Simulation summary

Q: What does HSE06 give for a vacant O site near the interface of orthorhombic-phase Hf0.5Zr0.5O2(100) on amorphous SiO2 (1.8 Å into the orthorhombic Hf0.5Zr0.5O2 from interface 1) (remark: one site in one model; a metastable level; this method missed its lab check)?
A: The (+1/0) charge transition level above the VBM of orthorhombic Hf0.5Zr0.5O2 is 3.99 eV, the (0/-1) charge transition level above the VBM of orthorhombic Hf0.5Zr0.5O2 is 5.26 eV and the (-1/-2) charge transition level above the VBM of orthorhombic Hf0.5Zr0.5O2 is 5.03 eV.